Simulation summary

Within ωB97M-V/SMD//B3LYP-D4, the first transition state in the aqueous cleavage of the Si-N bond of SiH3-NHSiH3 (a cluster model of hydrogen-rich nitride or polysilazane) by HF2⁻ (3 further explicit waters, etchant at 1 mol/L, associative path; at this point: Si-F forms and H transfer) is found to have a WBI(Si–N_leaving) of 0.67, an IAO net charge q(Si) of the central atom of 0.97 e, a q_IAO(leaving N) of -1.05 e and a bond order (Wiberg) of the nascent Si–F bond of 0.26.

the third transition state in the aqueous cleavage of the Si-N bond of SiF3-NHSiH3 (a cluster model of silicon nitride) by water (helped by acetic acid) (3 further explicit waters, etchant at 1 mol/L, associative path; at this point: 2 H transfers) was studied in ωB97M-V/SMD//B3LYP-D4, where its WBI(Si–N_leaving) equals 0.61, its IAO net charge q(Si) of the central atom equals 1.98 e and its q_IAO(leaving N) equals -1.08 e.

Within ωB97M-V/SMD//B3LYP-D4, the second intermediate in the HF-assisted hydrolysis of the Si–N bond of Si(NH2)2(OH)-NHSiH3 (silicon nitride cluster model) in aqueous solution (3 further explicit waters, etchant at 1 mol/L, associative path; at this point: adduct) is found to have a WBI(Si–N_leaving) of 0.75, an IAO net charge q(Si) of the central atom of 1.77 e and a q_IAO(leaving N) of -1.19 e.

the second transition structure along the aqueous pathway for H3O⁺-assisted Si–N scission by HF in SiCN modeled as a Si(CH3)(NH2)2-NHSiH3 cluster (3 further explicit waters, etchant at 1 mol/L, its parts already together, associative path; at this point: 2 H transfers) was studied in ωB97M-V/SMD//B3LYP-D4, where its WBI(Si–N_leaving) equals 0.74, its IAO net charge q(Si) of the central atom equals 1.70 e and its q_IAO(leaving N) equals -1.15 e.

the first intermediate in the aqueous cleavage of the Si-N bond of Si(NH2)3-NHSi(NH2)3 (a cluster model of silicon nitride) by water (3 further explicit waters, in pure water, associative path; at this point: adduct) was studied in ωB97M-V/SMD//B3LYP-D4, where its WBI(Si–N_leaving) equals 0.73, its IAO net charge q(Si) of the central atom equals 1.72 e, its q_IAO(leaving N) equals -1.19 e and its Wiberg bond index of the newly formed Si–O bond equals 0.62.

Within ωB97M-V/SMD//B3LYP-D4, the second transition state of Si-N bond breaking during aqueous etching of SiCN with H3PO4 (modeled by the Si(NH2)3-NHSi(CH3)3 cluster) (3 further explicit waters, etchant at 1 mol/L, associative path; at this point: 2 H transfers) is found to have a WBI(Si–N_leaving) of 0.69, an IAO net charge q(Si) of the central atom of 1.71 e and a q_IAO(leaving N) of -1.13 e.

the first intermediate in the aqueous cleavage of the Si-N bond of Si(SiH3)(NH2)2-NHSiH3 (a cluster model of silicon-rich nitride) by acid hydrolysis with H3O⁺ (3 further explicit waters, etchant at 1 mol/L, associative path; at this point: adduct) was studied in ωB97M-V/SMD//B3LYP-D4, where its WBI(Si–N_leaving) equals 0.79, its IAO net charge q(Si) of the central atom equals 1.35 e, its q_IAO(leaving N) equals -1.17 e and its Wiberg bond index of the newly formed Si–O bond equals 0.40.

Within ωB97M-V/SMD//B3LYP-D4, the first intermediate in the aqueous cleavage of the Si-N bond of SiF2-NH in the ring SiF2NH(SiH2NH)2 (a cluster model of silicon nitride) by HF2⁻ (3 further explicit waters, etchant at 1 mol/L, associative path; at this point: adduct) is found to have a WBI(Si–N_leaving) of 0.69, an IAO net charge q(Si) of the central atom of 1.90 e and a q_IAO(leaving N) of -1.17 e.

the second transition state in the aqueous cleavage of the Si-N bond of Si(NHSiH3)2F-NHSiH3 (a cluster model of silicon nitride) by HF with H3PO4 (3 further explicit waters, etchant at 1 mol/L, its parts already together, associative path; at this point: 2 H transfers) was studied in ωB97M-V/SMD//B3LYP-D4, where its WBI(Si–N_leaving) equals 0.55, its IAO net charge q(Si) of the central atom equals 1.85 e and its q_IAO(leaving N) equals -0.95 e.

the fourth transition state in the aqueous cleavage of the Si-N bond of Si(NHSiH3)(OH)2-NHSiH3 (a cluster model of silicon nitride) by water (helped by H3PO4) (3 further explicit waters, etchant at 1 mol/L, associative path; at this point: Si-N breaks) was studied in ωB97M-V/SMD//B3LYP-D4, where its WBI(Si–N_leaving) equals 0.16, its IAO net charge q(Si) of the central atom equals 1.87 e and its q_IAO(leaving N) equals -0.99 e.

Within ωB97M-V/SMD//B3LYP-D4, the fourth transition state in the aqueous cleavage of the Si-N bond of Si(NH2)3-NH2 (a cluster model of silicon nitride) by HF with H3O⁺ (3 further explicit waters, etchant at 1 mol/L, its parts already together, associative path; at this point: Si-F forms) is found to have a WBI(Si–N_leaving) of 0.82, an IAO net charge q(Si) of the central atom of 1.76 e, a q_IAO(leaving N) of -1.06 e and a bond order (Wiberg) of the nascent Si–F bond of 0.14.

the fifth intermediate in the aqueous cleavage of the Si-N bond of Si(NH2)3-N(SiH3)2 (a cluster model of silicon nitride) by water (helped by HF) (3 further explicit waters, etchant at 1 mol/L, associative path; at this point: adduct) was studied in ωB97M-V/SMD//B3LYP-D4, where its WBI(Si–N_leaving) equals 0.60, its IAO net charge q(Si) of the central atom equals 1.73 e and its q_IAO(leaving N) equals -1.32 e.

the second transition state in the aqueous cleavage of the Si-N bond of Si(NH2)2(OH)-NHSiH3 (a cluster model of silicon nitride) by water (helped by F⁻) (3 further explicit waters, etchant at 1 mol/L, associative path; at this point: 2 H transfers) was studied in ωB97M-V/SMD//B3LYP-D4, where its WBI(Si–N_leaving) equals 0.72, its IAO net charge q(Si) of the central atom equals 1.74 e and its q_IAO(leaving N) equals -1.19 e.

the second intermediate in the aqueous cleavage of the Si-N bond of Si(NHSiH3)(NH2)2-NHSiH3 (a cluster model of silicon nitride) by HF with H3O⁺ (3 further explicit waters, etchant at 1 mol/L, its parts already together, associative path; at this point: adduct) was studied in ωB97M-V/SMD//B3LYP-D4, where its WBI(Si–N_leaving) equals 0.67, its IAO net charge q(Si) of the central atom equals 1.75 e and its q_IAO(leaving N) equals -1.18 e.

the fourth transition state in the aqueous cleavage of the Si-N bond of Si(NH2)3-N(SiH3)2 (a cluster model of silicon nitride) by acid hydrolysis with H3O⁺ (3 further explicit waters, etchant at 1 mol/L, associative path; at this point: H transfer) was studied in ωB97M-V/SMD//B3LYP-D4, where its WBI(Si–N_leaving) equals 0.49, its IAO net charge q(Si) of the central atom equals 1.72 e and its q_IAO(leaving N) equals -1.15 e.

the transition state of the second step of aqueous silicon–nitrogen bond cleavage by HF in the silicon nitride model compound Si(NH2)2F–NHSiH3 (no further explicit waters, etchant at 1 mol/L, associative path; at this point: Si-N breaks) was studied in ωB97M-V/SMD//B3LYP-D4, where its WBI(Si–N_leaving) equals 0.06, its IAO net charge q(Si) of the central atom equals 1.94 e and its q_IAO(leaving N) equals -1.02 e.

Within ωB97M-V/SMD//B3LYP-D4, the first intermediate in the aqueous cleavage of the Si-N bond of Si(OSiH3)(NH2)2-NHSiH3 (a cluster model of silicon oxynitride) by OH⁻ (3 further explicit waters, etchant at 1 mol/L, associative path; at this point: adduct) is found to have a WBI(Si–N_leaving) of 0.73, an IAO net charge q(Si) of the central atom of 1.73 e and a q_IAO(leaving N) of -1.17 e.

the third intermediate in the aqueous cleavage of the Si-N bond of SiH(NH2)2-NHSiH3 (a cluster model of hydrogen-rich nitride or polysilazane) by H3PO4 (3 further explicit waters, etchant at 1 mol/L, associative path; at this point: adduct) was studied in ωB97M-V/SMD//B3LYP-D4, where its WBI(Si–N_leaving) equals 0.62, its IAO net charge q(Si) of the central atom equals 1.49 e and its q_IAO(leaving N) equals -1.15 e.

the third saddle point on the path by which water, aided by H3PO4, cleaves the Si–N bond of the silicon nitride model compound Si(NHSiH3)2(NH2)-NHSiH3 in aqueous solution (3 further explicit waters, etchant at 1 mol/L, associative path; at this point: Si-N breaks) was studied in ωB97M-V/SMD//B3LYP-D4, where its WBI(Si–N_leaving) equals 0.17, its IAO net charge q(Si) of the central atom equals 1.78 e and its q_IAO(leaving N) equals -0.98 e.

Within ωB97M-V/SMD//B3LYP-D4, the first transition state in the aqueous cleavage of the Si-N bond of Si(OPO(OH)2)(OH)2-NHSiH3 (a cluster model of nitride in phosphoric acid) by acid hydrolysis with H3O⁺ (3 further explicit waters, etchant at 1 mol/L, associative path; at this point: Si-O forms) is found to have a WBI(Si–N_leaving) of 0.54, an IAO net charge q(Si) of the central atom of 1.90 e, a q_IAO(leaving N) of -0.96 e and a bond order (Wiberg) of the nascent Si–O bond of 0.21.

Within ωB97M-V/SMD//B3LYP-D4, the first transition state in the aqueous cleavage of the Si-N bond of Si(NHSiH3)3-NH2 (a cluster model of silicon nitride) by water (helped by ethylenediamine) (3 further explicit waters, etchant at 1 mol/L, associative path; at this point: Si-O forms and H transfer) is found to have a WBI(Si–N_leaving) of 0.74, an IAO net charge q(Si) of the central atom of 1.68 e, a q_IAO(leaving N) of -0.99 e and a bond order (Wiberg) of the nascent Si–O bond of 0.41.

the third transition state in the aqueous cleavage of the Si-N bond of Si(NH2)3-N(SiH3)2 (a cluster model of silicon nitride) by HF with H3PO4 (3 further explicit waters, etchant at 1 mol/L, its parts already together, associative path; at this point: Si-O forms and 2 H transfers) was studied in ωB97M-V/SMD//B3LYP-D4, where its WBI(Si–N_leaving) equals 0.70, its IAO net charge q(Si) of the central atom equals 1.78 e, its q_IAO(leaving N) equals -1.33 e and its bond order (Wiberg) of the nascent Si–O bond equals 0.09.

Within ωB97M-V/SMD//B3LYP-D4, the first TS in the Si-N bond-breaking reaction of HF2⁻(aq) with the SiCN model cluster Si(OH)3-NHSi(CH3)3 (3 further explicit waters, etchant at 1 mol/L, associative path; at this point: Si-F forms) is found to have a WBI(Si–N_leaving) of 0.56, an IAO net charge q(Si) of the central atom of 1.89 e, a q_IAO(leaving N) of -0.96 e and a bond order (Wiberg) of the nascent Si–F bond of 0.20.

the intermediate in the aqueous cleavage of the Si-N bond of Si(OPO(OH)2)(OH)2-NHSiH3 (a cluster model of nitride in phosphoric acid) by HF (3 further explicit waters, etchant at 1 mol/L, associative path; at this point: adduct) was studied in ωB97M-V/SMD//B3LYP-D4, where its WBI(Si–N_leaving) equals 0.44, its IAO net charge q(Si) of the central atom equals 1.91 e, its q_IAO(leaving N) equals -0.95 e and its Wiberg bond index of the newly formed Si–F bond equals 0.50.